Calculated properties

Hf3PdAg2 (P4/mmm, No. 123) by PET-OMat-S (machine-learned potential) (remark: doubtful: it relaxed to a cell whose proportions differ from the given one's by over 8%) => B_0 124 GPa
Nb5Cr (Cmmm, No. 65) by DFT-PBEsol => B_0 189 GPa
Ba2CoSbO6 (Fm-3m, No. 225) by DFT-PBEsol (remark: not the ground state) => B_0 142 GPa
SrCaMgAsBi (Cmc2_1, No. 36) by DFT-r2SCAN => B_0 39 GPa